Compound	Space group	Theory	Result
Cs3AsS3	R3m	PET-MAD-S 1.6+D3(BJ) (machine-learned potential)	c44 9.34 GPa; Poisson's ratio ν_H in the Hill approximation 0.288; longitudinal wave velocity of the polycrystalline aggregate 2.631 km s⁻¹; polycrystalline transverse sound velocity 1.435 km s⁻¹; Debye temperature from elastic constants 146.8 K
WRh2Al intermetallic	#139	MACE-MPA-0 (machine-learned potential)	c44 90.18 GPa; Poisson's ratio ν_H in the Hill approximation 0.352; longitudinal wave velocity of the polycrystalline aggregate 5.383 km s⁻¹; polycrystalline transverse sound velocity 2.574 km s⁻¹; Debye temperature from elastic constants 355.2 K
GaAlSSe2	#160	PET-OMat-S+D3(BJ) (machine-learned potential)	c44 11.36 GPa; Poisson's ratio ν_H in the Hill approximation 0.261
NbIrPb intermetallic	#216	optB88-vdW	c44 49.25 GPa; Poisson's ratio ν_H in the Hill approximation 0.346; longitudinal wave velocity of the polycrystalline aggregate 4.211 km s⁻¹; polycrystalline transverse sound velocity 2.043 km s⁻¹; Debye temperature from elastic constants 245.7 K
ordered TiS0.5Se1.5	#164	rVV10	c44 13.03 GPa; Poisson's ratio ν_H in the Hill approximation 0.244
Cs3TeO4H	#215	PBEsol	c44 10.65 GPa; Poisson's ratio ν_H in the Hill approximation 0.288; longitudinal wave velocity of the polycrystalline aggregate 2.782 km s⁻¹; polycrystalline transverse sound velocity 1.518 km s⁻¹; Debye temperature from elastic constants 169.4 K
LuMo5 intermetallic	#123	PET-OMat-S (machine-learned potential)	c44 62.78 GPa; Poisson's ratio ν_H in the Hill approximation 0.316; longitudinal wave velocity of the polycrystalline aggregate 5.071 km s⁻¹; polycrystalline transverse sound velocity 2.631 km s⁻¹; Debye temperature from elastic constants 340.0 K
Hf2CrPd intermetallic	#225	HSE06	c44 51.59 GPa; Poisson's ratio ν_H in the Hill approximation 0.314; longitudinal wave velocity of the polycrystalline aggregate 4.437 km s⁻¹; polycrystalline transverse sound velocity 2.311 km s⁻¹; Debye temperature from elastic constants 298.4 K
indium gallium arsenide (In2Ga5As7)	#160	PBEsol	c44 31.46 GPa; Poisson's ratio ν_H in the Hill approximation 0.264; empirically predicted hardness H_V 5.381 GPa; longitudinal wave velocity of the polycrystalline aggregate 4.536 km s⁻¹; polycrystalline transverse sound velocity 2.569 km s⁻¹; Debye temperature from elastic constants 294.0 K
Ta5WCN5	P3m1	SevenNet-0 (machine-learned potential)	c44 92.95 GPa; Poisson's ratio ν_H in the Hill approximation 0.318; longitudinal wave velocity of the polycrystalline aggregate 5.608 km s⁻¹; polycrystalline transverse sound velocity 2.899 km s⁻¹; Debye temperature from elastic constants 435.3 K
ordered In0.8Al0.2P	#119	PET-OMAD-S (machine-learned potential)	c44 43.57 GPa; Poisson's ratio ν_H in the Hill approximation 0.295; empirically predicted hardness H_V 4.907 GPa; longitudinal wave velocity of the polycrystalline aggregate 5.052 km s⁻¹; polycrystalline transverse sound velocity 2.724 km s⁻¹; Debye temperature from elastic constants 312.5 K
TiPdIn intermetallic	#194	MACE-MPA-0 (machine-learned potential)	c44 20.54 GPa; Poisson's ratio ν_H in the Hill approximation 0.368; longitudinal wave velocity of the polycrystalline aggregate 4.239 km s⁻¹; polycrystalline transverse sound velocity 1.939 km s⁻¹; Debye temperature from elastic constants 250.4 K
HfRhCuSn intermetallic	#216	PBEsol	c44 72.29 GPa; Poisson's ratio ν_H in the Hill approximation 0.426
zirconium nickel silicide (ZrNiSi)	#139	MACE-MPA-0 (machine-learned potential)	c44 90.31 GPa; Poisson's ratio ν_H in the Hill approximation 0.256; longitudinal wave velocity of the polycrystalline aggregate 6.721 km s⁻¹; polycrystalline transverse sound velocity 3.849 km s⁻¹; Debye temperature from elastic constants 513.8 K
Nb3HfSi2C6	#156	MACE-MPA-0 (machine-learned potential)	c44 34.15 GPa; Poisson's ratio ν_H in the Hill approximation 0.365; longitudinal wave velocity of the polycrystalline aggregate 5.639 km s⁻¹; polycrystalline transverse sound velocity 2.603 km s⁻¹; Debye temperature from elastic constants 366.8 K
sodium calcium phosphide (NaCaP)	#189	PET-OMAD-S (machine-learned potential)	c44 33.16 GPa; Poisson's ratio ν_H in the Hill approximation 0.216; longitudinal wave velocity of the polycrystalline aggregate 5.954 km s⁻¹; polycrystalline transverse sound velocity 3.584 km s⁻¹; Debye temperature from elastic constants 420.0 K
ordered Mg0.25Cd0.25Zn0.5O	#156	PET-OMat-S+D3(BJ) (machine-learned potential)	c44 28.21 GPa; Poisson's ratio ν_H in the Hill approximation 0.374; longitudinal wave velocity of the polycrystalline aggregate 5.514 km s⁻¹; polycrystalline transverse sound velocity 2.470 km s⁻¹; Debye temperature from elastic constants 351.7 K
Nb2Mn3Sn	R-3m	MACE-MPA-0 (machine-learned potential)	c44 75.94 GPa; Poisson's ratio ν_H in the Hill approximation 0.285; longitudinal wave velocity of the polycrystalline aggregate 5.294 km s⁻¹; polycrystalline transverse sound velocity 2.901 km s⁻¹; Debye temperature from elastic constants 388.0 K
hafnium platinum nickel germanide (Hf4Pt3NiGe4)	#160	PET-OMat-S (machine-learned potential)	c44 58.55 GPa; Poisson's ratio ν_H in the Hill approximation 0.314; longitudinal wave velocity of the polycrystalline aggregate 4.364 km s⁻¹; polycrystalline transverse sound velocity 2.271 km s⁻¹; Debye temperature from elastic constants 283.8 K
FeNiCu2 intermetallic	#119	EAM (force field)	c44 90.99 GPa; Poisson's ratio ν_H in the Hill approximation 0.328; longitudinal wave velocity of the polycrystalline aggregate 4.837 km s⁻¹; polycrystalline transverse sound velocity 2.449 km s⁻¹; Debye temperature from elastic constants 360.3 K
AgRhPdZn intermetallic	#216	PBEsol	c44 88.20 GPa; Poisson's ratio ν_H in the Hill approximation 0.411
In6P3AsSb2	#156	PBEsol	c44 22.02 GPa; Poisson's ratio ν_H in the Hill approximation 0.306; empirically predicted hardness H_V 3.641 GPa; longitudinal wave velocity of the polycrystalline aggregate 4.042 km s⁻¹; polycrystalline transverse sound velocity 2.135 km s⁻¹; Debye temperature from elastic constants 231.9 K
La3AsO6	#148	SevenNet-l3i5 (machine-learned potential)	c44 34.47 GPa; highest Γ-point phonon frequency of the simulation cell 471.1 cm⁻¹; Poisson's ratio ν_H in the Hill approximation 0.357; longitudinal wave velocity of the polycrystalline aggregate 5.095 km s⁻¹; polycrystalline transverse sound velocity 2.405 km s⁻¹; Debye temperature from elastic constants 313.6 K
TaCu intermetallic	#187	MACE-MPA-0 (machine-learned potential)	c44 23.04 GPa; Poisson's ratio ν_H in the Hill approximation 0.439; longitudinal wave velocity of the polycrystalline aggregate 3.444 km s⁻¹; polycrystalline transverse sound velocity 1.137 km s⁻¹; Debye temperature from elastic constants 155.4 K